formula & case & functional & remark & nearest Mo neighbor distance of the Si solute [angstrom] & nearest C neighbor distance of the Si solute [angstrom] & net atomic charge of the Si solute (Bader) [e] & Hirshfeld magnetic moment of the silicon solute [Bohr magnetons] & Si solute Voronoi volume [Å3] \\
\hline
silicon at the coincidence interface joining Mo(110) to a graphene bilayer & minimum-energy site, area per solute 1.12 nm², surface cells matched 16:22, θ = 6.2°, ε$_{graphene}$ = -0.1% and -2.6% & r²SCAN+rVV10 & an idealized interface, with no sites tried inside the graphene & 2.59 & 3.31 & -0.51 & 0.00 & 16.7 \\